zinc-blende SiGe (space group F-43m), Rh on Si's site, an ordered alloy, in its lowest form at each charge / HSE06 hybrid DFT (remark: not checked against measurements) / variation in defect formation energy with Fermi level at the top of the valence band, charge state +1, isotropic volume change of -1.5%: -10 meV / variation in defect formation energy with Fermi level at the top of the valence band, charge state +1, isotropic volume change of +1.5%: 10 meV / formation energy relative to the unstrained crystal at -2% biaxial strain in the (001) plane, most stable orientation, defect charge +1, Fermi energy at the valence band edge: 63 meV / formation energy relative to the unstrained crystal at +2% biaxial strain in the (001) plane, most stable orientation, defect charge +1, Fermi energy at the valence band edge: 174 meV / formation enthalpy change of the defect in charge state +1 with uniaxial loading along [110] to -1% strain, preferred orientation, Fermi energy at the valence-band edge: 65 meV / formation enthalpy change of the defect in charge state +1 with uniaxial loading along [110] to +1% strain, preferred orientation, Fermi energy at the valence-band edge: 43 meV